rVV10 gives a two-dimensional (2D) nanosheet of chromium sulfide chloride (CrSCl) (#156) (1-layer) a magnetization M of 1.00 μB/atom.
DFT (r2SCAN) predicts that a film, in (110) orientation, of Fe5CoNi4 (film thickness ca. 8 Å, Miller indices {310} in the underlying tetragonal lattice, Pt substitution at the outermost Fe positions) has a magnetization M of 1.75 μB/atom.
SOGGA predicts that a FeNi5(110) slab (#123) (5.2-Å-thick slab) has a magnetization M of 1.08 μB/atom.
HSE03 predicts that MnZrS3 (P21/m) has a magnetization M of 1.00 μB/atom.
DFT (PBEsol) predicts that the (10-11) facet of cobalt antimonate (CoSb2O6) (#162) (9.4-Å-thick slab) (remark: not the ground state) has a magnetization M of 0.34 μB/atom.
r2SCAN+rVV10 predicts that a CrPt3(0001) slab (#194) (4.5-Å-thick slab) has a magnetization M of 0.88 μB/atom.
DFT (PBEsol) predicts that LaPrAg2O5 (#8) has a magnetization M of 0.14 μB/atom.
WC predicts that the (100) surface of BaMnRuP2 (I-4m2) (5.8 Å film) has a magnetization M of 0.50 μB/atom.